formula; system; functional; ground-state partial charge on In from Bader analysis [e]; Bader charge on In in the core-hole state, including the charge of the hole [e]
fluorinated bixbyite In2O3(111) with a bridging fluorine density of 3.4 × 10¹⁴ cm⁻²; "surface In atom (bonded to 5 O and F; 1.3 Å below the surface's top heavy atom; one of 3 alike)"; r2SCAN on r2SCAN+rVV10 geometries; 1.97; 2.39